Q: What does r2SCAN+U give for CrP₄O₁₁ [P2₁/c]?
A: The magnetic polarization J is 0.22 T.